DFT results

* three-step thermal ALD of Mo on the Mo(110) surface with sequential Mo(CH$_{2}$CHCHCH$_{2}$)$_{3}$, O$_{2}$ and CH$_{3}$OH exposures, doses: 10 Pa for 2 s then 100 Pa for 10 s then 100 Pa for 10 s, with 5 s purges: a mean-field microkinetic model on RPBE//rev-vdW-DF2 (worse than guessing on published processes) (remark: this model missed its lab check; the precursor already loosens a ligand as it lands; the model has no sink for the precursor's carbon, so any that stays limits growth; saturation is unsure, as dense layers rebuild the surface; self-limited growth) net Mo growth per cycle (200 °C) 1.2 atoms/nm², net Mo growth per cycle (300 °C) 0.98 atoms/nm², net Mo growth per cycle (400 °C) 0.92 atoms/nm²